First-principles data

SiH3OC(CH3)(CHC(CH3)(O)) on the (321) surface of molybdenum / detailed balance with unit sticking on RPBE//rev-vdW-DF2 (remark: the same calculation in rev-vdW-DF2 missed its lab check on binding energies; a lower, chelated state may have been missed; some starts fell apart, so it may be short-lived) / log10 k_des (s⁻¹) at 200 °C -7.3 / log10 k_des (s⁻¹) at 300 °C -2.5 / log10 k_des (s⁻¹) at 400 °C 0.8